Calculated properties

According to LAK on r2SCAN geometries, an In atom (with a share of the trapped electrons; neighbours O at 2.12, 2.15, 2.18 and 2.44 Å; nearest metal In at 2.84 Å; 4.49 Å from the defect) at interstitial H (charge -1; as a hydroxyl; nearest metals Ga at 2.3 Å, Ga at 2.3 Å, Zn at 2.8 Å, Zn at 3.0 Å and In at 3.0 Å) in a-In–Ga–Zn–O with cation ratio In:Ga:Zn = 1:2:1 (remark: such values missed their lab check, which had only other elements; a learned potential made the glass; metals trap two of the electrons, and in HSE06 such forms are almost never as stable as charge +1; includes a lasting rearrangement of the glass) has a quadrupole coupling C_Q of ¹¹⁵In of 398 MHz and a field-gradient asymmetry η of 0.06.
According to HISS, a Si vacancy with added 2 H near the interface of SiO2 on the polar faces of 4H-SiC (0.7 Å into the 4H-SiC from interface 1, the Si face, (0001), of 4H-SiC against SiO2) (remark: one site in one model; the defect moves or rebonds away from this site; includes a wider rearrangement of the stack; not checked against measurements) has a passivation reaction energy (negative if exothermic) exchanging atoms with H2 molecules (Fermi level at mid-gap of 4H-SiC) of -2.46 eV.
At the optB88-vdW on rev-vdW-DF2 geometries level, an ordered monolayer of the amine C8H19N (R-NH2 → RNH2*, R = octyl) on bare Ti(0001) surface (4.49 molecules/nm², 1 per cell) (remark: not checked against measurements; r2SCAN+rVV10's magnetism here may be an artefact; without spin, though the layer may be magnetic) shows a reaction energy per molecule (from the uncoated surface and the gas, negative if favourable) of -1.97 eV.
According to r2SCAN, a Be–vacancy defect pair (Be_Al–Va_N) in wurtzite aluminium nitride (overall spin moment 0 μB when the defect charge is 0, 1 μB when it is -1) (remark: this method missed its lab check) has a transition level above valence band (0/-1) of 4.47 eV and a transition level below conduction band (0/-1) of 0.43 eV.
At the r2SCAN level, a Si–Sr defect pair (Si_Zr–Sr_Zr) in monoclinic zirconium oxide (#14) (in the q = -2 charge state) (remark: such values missed their lab check) shows an initial-state O 1s binding-energy shift from the perfect crystal (one atom 4.5 Å from the defect's centre) of -0.53 eV.
According to HISS, a B–vacancy defect pair (B_C–Va_C) in 4H-carborundum (#186) (on two quasi-cubic C lattice sites, total spin moment 1 μB in the 0 charge state and 0 μB in the -1 charge state) (remark: from an extrapolated curve; such barriers missed their lab check, and real ones can be far lower) has a classical capture barrier from the configuration-coordinate curves (hole capture at charge -1) of 1.21 eV.
According to harmonic transition-state theory on optB88-vdW//rev-vdW-DF2, the reaction Ni(CH2CHCH2)(Cp)* → Ni(CH2CHCH)(Cp)* + H* on Ni/Si-terminated NiSi(111) precovered with 7.8 Ni per nm² (simulation cell of 1.16 nm² in the surface plane) (remark: the same calculation in rev-vdW-DF2 missed its lab check on clean surfaces' barriers; an adsorbed state may be short-lived; the barrier may be far too high, as the path may not begin at the reactant's lowest pose; may be too fast, as any rise to the separated fragments isn't counted) has a log10 of the forward rate constant in s⁻¹ (200 °C) of 4.1, a log10 of the forward rate constant in s⁻¹ (300 °C) of 5.6 and a log10 of the forward rate constant in s⁻¹ (400 °C) of 6.8.
According to PBE0-D3(BJ)/SMD//B3LYP-D4 with no outer waters, the aqueous conversion of [Hf(C7H3NO4)(OH)2(H2O)2] (pentagonal bipyramidal, singlet, ligand bound by 2 carboxyl O and 1 ring N) to [Hf(C7H3NO4)(OH)2(H2O)] (octahedral, singlet, ligand bound by 2 carboxyl O and 1 ring N) (balanced by liquid water; ligand, in any protonation state: dipicolinate) (remark: not checked against measurements) has a standard Gibbs energy change at 25 °C of 14.9 kJ/mol.
At the rev-vdW-DF2 level, Cl adsorbed at the Ni termination of δ-Ni2Si(100) (b < a < c axis convention) in the presence of 3.8 pre-adsorbed SiCl per nm² (simulation cell of 1.05 nm² in the surface plane) (remark: this method missed its lab check on clean surfaces) shows an adsorption energy (negative if bound) of -3.38 eV and a change in adsorption energy from the clean surface (positive if weaker) of 0.19 eV.
According to r2SCAN, an As vacancy with added NH near the interface of Al2O3 on As-terminated In0.5Ga0.5As(001) (1.1 Å deep in In0.5Ga0.5As, interface 1, top As-terminated In0.5Ga0.5As(001)/Al2O3 interface) (remark: one site in one model; this method missed its lab check) has a N-H bond length (charge state +1) of 1.027 Å, a harmonic N-H stretch wavenumber (charge state +1) of 3362 cm-1, an anharmonic N-H stretch wavenumber (charge state +1) of 3210 cm-1, a harmonic N-D stretch wavenumber (charge state +1) of 2457 cm-1 and an anharmonic N-D stretch wavenumber (charge state +1) of 2375 cm-1.
At the r2SCAN+rVV10 level, the band of the Mo-O stretch of O bonded to Mo and Si (mixed with the Si-O stretch of O bonded to Mo and Si; one mode per cell) at the reacting site before the step O-MoCl4* + AlMe3 → O-MoMeCl3* + AlMe2Cl (earlier: MoCl5 binds at O-H and loses Cl as HCl) on SiO2(101) (α-cristobalite, 4.9 single silanols/nm²) (lateral cell size 1.6 nm²) shows a mean length of the stretching bonds of 1.791 Å, a Cartesian force constant between the bond's two atoms (along the bond) of 28.7 eV/Å² and a share of the named motion in the band of 54 %.
According to LDA, layered hexagonal AlN alloyed with Be and Sn (4.17% and 4.17% of the cation sublattice, respectively), flat layers imposed (zero external stress, random alloy modelled by one Al44Be2Sn2N48 SQS) (remark: not checked against measurements) has a lattice constant a of 3.275 Å and a lattice constant c of 4.163 Å.